Computed values

- Cl substituting for Sc at the Σ3 (112)[1-10] symmetric tilt grain boundary in L1_2 Al3Sc, one solute atom per 1.64 nm²: PBEsol (remark: not checked against measurements) minimum segregation energy over all sites, relative to a substitutional site in bulk Al3Sc (negative if bound) -1.60 eV